| formula | symmetry | functional | result |
|---|---|---|---|
| ordered Ti₂Ga₀.₅Al₂.₅ | No. 83 | r²SCAN | plasma frequency 3.26 eV; rms Fermi velocity 3.32 ×10⁵ m/s; resistivity times mean free path 16.3 ×10⁻¹⁶ Ω m²; lowest plasma frequency 3.05 eV; highest plasma frequency 3.36 eV; resistivity times mean free path along best axis 16.2 ×10⁻¹⁶ Ω m² |
| Ga₆Ir₅Ni | No. 10 | r²SCAN | plasma frequency 5.05 eV; rms Fermi velocity 6.63 ×10⁵ m/s; resistivity times mean free path 14.4 ×10⁻¹⁶ Ω m²; lowest plasma frequency 3.95 eV; highest plasma frequency 6.32 eV; resistivity times mean free path along best axis 8.99 ×10⁻¹⁶ Ω m² |
| LaPdP | I41md | r²SCAN | plasma frequency 1.59 eV; rms Fermi velocity 2.27 ×10⁵ m/s; resistivity times mean free path 51.4 ×10⁻¹⁶ Ω m²; lowest plasma frequency 1.16 eV; highest plasma frequency 1.76 eV; resistivity times mean free path along best axis 40.2 ×10⁻¹⁶ Ω m² |
| BaInGa | P4/nmm | r²SCAN | plasma frequency 2.66 eV; rms Fermi velocity 7.08 ×10⁵ m/s; resistivity times mean free path 52.8 ×10⁻¹⁶ Ω m²; lowest plasma frequency 0.95 eV; highest plasma frequency 3.19 eV; resistivity times mean free path along best axis 37.7 ×10⁻¹⁶ Ω m² |
| In₃MnLa₃Ge₂ | No. 189 | r²SCAN | plasma frequency 1.55 eV; rms Fermi velocity 2.62 ×10⁵ m/s; resistivity times mean free path 56.8 ×10⁻¹⁶ Ω m²; lowest plasma frequency 1.53 eV; highest plasma frequency 1.58 eV; resistivity times mean free path along best axis 54.8 ×10⁻¹⁶ Ω m² |
| La3Au8In3 | Immm | r²SCAN | plasma frequency 3.44 eV; rms Fermi velocity 4.55 ×10⁵ m/s; resistivity times mean free path 21.0 ×10⁻¹⁶ Ω m²; lowest plasma frequency 3.05 eV; highest plasma frequency 4.10 eV; resistivity times mean free path along best axis 15.2 ×10⁻¹⁶ Ω m² |
| Mg4PtAu3 | P4/mmm | r²SCAN | plasma frequency 7.51 eV; rms Fermi velocity 11.5 ×10⁵ m/s; resistivity times mean free path 10.5 ×10⁻¹⁶ Ω m²; lowest plasma frequency 6.59 eV; highest plasma frequency 7.93 eV; resistivity times mean free path along best axis 9.50 ×10⁻¹⁶ Ω m² |
| MgPd4PtAs | P4/mmm | r²SCAN | plasma frequency 4.36 eV; rms Fermi velocity 6.79 ×10⁵ m/s; resistivity times mean free path 18.2 ×10⁻¹⁶ Ω m²; lowest plasma frequency 3.98 eV; highest plasma frequency 5.03 eV; resistivity times mean free path along best axis 13.6 ×10⁻¹⁶ Ω m² |
| BiSn₂In | No. 225 | r²SCAN+rVV10 | plasma frequency 10.00 eV; rms Fermi velocity 13.7 ×10⁵ m/s; resistivity times mean free path 7.01 ×10⁻¹⁶ Ω m² |
| AuCo₂Te₄ | No. 227 | r²SCAN | plasma frequency 3.10 eV; rms Fermi velocity 5.30 ×10⁵ m/s; resistivity times mean free path 27.7 ×10⁻¹⁶ Ω m² |
| FeNiIr4Ga2 | P4/mmm | r²SCAN | plasma frequency 4.49 eV; rms Fermi velocity 3.99 ×10⁵ m/s; resistivity times mean free path 14.2 ×10⁻¹⁶ Ω m²; lowest plasma frequency 4.30 eV; highest plasma frequency 4.59 eV; resistivity times mean free path along best axis 13.3 ×10⁻¹⁶ Ω m² |
| SnZn₂AuCa | No. 107 | r²SCAN | plasma frequency 5.82 eV; rms Fermi velocity 8.54 ×10⁵ m/s; resistivity times mean free path 13.0 ×10⁻¹⁶ Ω m²; lowest plasma frequency 5.43 eV; highest plasma frequency 6.54 eV; resistivity times mean free path along best axis 12.0 ×10⁻¹⁶ Ω m² |